* Rb2PbTe2 in Ibam: hybrid DFT (HSE06) calculated band gap 1.91 eV